DFT results

crystal, system, theory, remark, "in-plane stress along the cell's 6.59 Å edge (of the equally strained bulk crystal, positive if tensile) [GPa]", "in-plane stress perpendicular to the cell's 6.59 Å edge (of the equally strained bulk crystal, positive if tensile) [GPa]", in-plane shear stress magnitude along the cell's 6.59 Å edge (of the equally strained bulk crystal) [GPa], surface stress along the cell's 6.59 Å edge (positive if tensile) [N/m], surface stress perpendicular to the cell's 6.59 Å edge (positive if tensile) [N/m], magnitude of the shear surface stress along the cell's 6.59 Å edge [N/m]
"m-HfO₂ (1̄11) slab in vacuum (P21/c, 5 cation layers)", "under -1.5% biaxial strain, clean surfaces", r²SCAN+rVV10, not checked against measurements, -6.72, -7.86, 0.92, 3.83, 2.48, 0.13